First-principles data

Ti3LiO4 [#12] was studied in r²SCAN, where its E_f equals -2.75 eV atom⁻¹.
Experiment gives Bi2O3 (phase not stated) a band gap of 2.8 eV (300 K, direct). Within r²SCANh, Bi2O3 (bismuth oxide) [#18] is found to have a computed band gap of 3.33 eV.
The (111) surface of Co2ZrAl [Fm-3m] was studied in r²SCAN, where its surface energy σ equals 2.50 J/m2.
Within r²SCAN, LuLaTeO6 [#19] is found to have an E_f of -2.75 eV atom⁻¹.
The (02-21) facet of keithconnite (Pd20Te7) was studied in r²SCAN, where its surface energy σ equals 0.89 J/m2.
Within r²SCAN+U, VNa2Si2O7 [#15] is found to have an E_f of -2.71 eV atom⁻¹.
Within r²SCAN, Al3Th(10-10) surface [#194] is found to have an E_vac − E_F of 3.09 eV.
Tc2Ti2Sc [#166] was studied in r²SCAN, where its E_f equals -0.34 eV atom⁻¹.
Within r²SCAN+rVV10, CuZnGa2AlNH3Se5S(010) surface [#31] is found to have a surface energy σ of 0.20 J/m2.
Within HSE, Hf2Al3La2NaO12 [#142] is found to have a magnetization M of 0.00 Bohr magnetons per atom.
Within r²SCAN, the (113) surface of MnAl2Ge [P4/nmm] is found to have an E_vac − E_F of 4.43 eV.
ScSeCl [#59] was studied in r²SCAN+D4, where its mean atomic volume equals 24.9 Å^3/atom.
Ca3N4 [P-1] (no spin) was studied in r²SCAN, where its E_f equals -0.75 eV atom⁻¹.
Within r²SCAN, ZrPdSb [Pnma] is found to have a compression modulus of 139 GPa.
Within r²SCAN, the (110) surface of Mg3GeN [Pm-3m] is found to have a surface energy σ of 1.20 J/m2.
AgZn2AlTeS3 [Pmn21] was studied in the study of doping limits (r²SCAN, against HSE06's band edges), where its lowest Fermi level attainable by p-type doping, referenced to the VBM equals 0.65 eV, its n-type doping limit (E_CBM − E_F) equals 1.23 eV and its doping limit (lesser of n-type and p-type) equals 0.65 eV.
Ni2Mg7CaO10 [#12] was studied in r²SCAN, where its maximum magnetic moment on an individual atom equals 1.57 μ_B, its magnetisation μ_0M equals 0.00 T and its lowest energy among non-FM spin configurations, referenced to FM equals -164 meV per magnetic atom.
TaRhLa2O7(100) surface [#74] was studied in r²SCAN, where its E_vac − E_VBM equals 3.53 eV.
Within r²SCAN, Sc2Zr7N10 [C2/m] is found to have a shear modulus of 158 GPa and a Young modulus of 384 GPa.
As measured, In2Se3 (phase not stated) has a density of 5.7 g/cm³ and a cohesive energy of 3.05 eV per atom (heats of formation). In2Se3 (indium(III) selenide) [#8] was studied in r²SCAN+rVV10, where its density equals 5.94 g/cm^3, its formation energy with respect to competing phases equals 7 meV per atom and its cohesive energy per atom equals 3.33 eV atom⁻¹.
Al3AuRh [#156] was studied in r²SCAN, where its mean atomic volume equals 16.2 Å^3/atom.
GaHgIO6 [#163] was studied in r²SCAN+rVV10, where its mean atomic volume equals 12.4 Å^3/atom.
Within r²SCAN, TaLi4N3 [#73] is found to have a shear modulus of 66 GPa and a Young modulus of 160 GPa.
CoRh2Zn [P4/mmm] was studied in r²SCAN, where its compression modulus equals 207 GPa.
Within HSE, AlSrGeN3 [#9] is found to have a magnetization M of 0.00 Bohr magnetons per atom.
The (101) surface of UO2Cl2 [Pnma] was studied in band alignment in G0W0 (on r²SCAN's bands), where its G0W0 ionization potential equals 9.36 eV and its electron affinity from one-shot GW equals 4.28 eV.
ZnCu2Pt6(0001) surface [#162] was studied in r²SCAN, where its surface energy σ equals 1.05 J/m2.
In14ZnMnNaAs16(110) surface [#5] was studied in r²SCAN, where its surface energy σ equals 0.53 J/m2.
TiPdBa2O6(110) surface [#225] was studied in r²SCAN+rVV10, where its surface energy σ equals 1.54 J/m2.
Within r²SCAN, NbCr2O6 [#136] is found to have a mean atomic volume of 10.3 Å^3/atom.
Sn4Zr5 [#193] was studied in r²SCAN, where its shear modulus equals 69 GPa and its Young modulus equals 171 GPa.
MnSrSi [#129] was studied in r²SCAN+rVV10, where its maximum magnetic moment on an individual atom equals 3.42 μ_B, its magnetisation μ_0M equals 0.00 T, its magnitude of the spin polarization at the Fermi level equals 0.00 % and its lowest energy among non-FM spin configurations, referenced to FM equals -8.9 meV per magnetic atom.